Q: What does r2SCAN meta-GGA give for an O atom (bonded to 2 In and 1 Ga; 2.75 Å from the defect) at interstitial H (charge -1; as H on metal; nearest metals In at 1.8 Å, Ga at 2.7 Å, Zn at 2.9 Å, Ga at 2.9 Å and In at 2.9 Å) in a-InGaZnO4 (cooling rate 3 K/ps) (remark: not checked against measurements; a learned potential made the glass; usually not the lowest form at this charge; includes a lasting rearrangement of the glass; without the cell's charged background, about 0.2 eV higher per unit of positive charge; with the core hole its sign may differ)?
A: The O 1s binding energy shift without final-state effects, relative to the O average in the defect-free film is -0.26 eV and the initial-state O 1s core-level shift (CLS) from the same atom's binding energy in the pristine structure is -0.08 eV.

Task: estimate the r2SCAN meta-GGA result for an O atom (bonded to 3 In and 1 Zn; to 3 In without the defect; 3.86 Å from the defect) at interstitial H (charge -1; as a hydroxyl; nearest metals Zn at 2.4 Å, Zn at 2.4 Å, In at 2.7 Å, In at 2.7 Å and Ga at 2.7 Å) in amorphous indium gallium zinc oxide with an atomic ratio of In:Ga:Zn = 5:1:3 (remark: not checked against measurements; a learned potential made the glass; it may ionize in a larger cell; metals trap two of the electrons, and in HSE06 such forms are almost never as stable as charge +1; without the cell's charged background, about 0.2 eV higher per unit of positive charge; with the core hole its sign may differ).
Answer: O 1s binding energy shift without final-state effects, relative to the O average in the defect-free film -0.09 eV and initial-state O 1s core-level shift (CLS) from the same atom's binding energy in the pristine structure 0.45 eV